DFT results

Q: What does revM06 give for Ru2CaBa3O9 (space group P63/mmc) (remark: not the ground state; doubtful: a missing or small moment may come from starting with too little spin, or none)?
A: The calculated largest energy gap near the Fermi level is 3.056 eV, the calculated ε(lowest unoccupied) − ε(highest occupied) is 3.056 eV and the highest spin magnetic moment among all atomic sites is 1.449 μ_B.

Q: What does r2SCAN+D3(BJ) give for RhSb3Se3S5 (space group Cm)?
A: The avg. distance from S to its 3 NNs is 2.533 angstrom and the avg. distance from Se to its 3 NNs is 2.698 angstrom.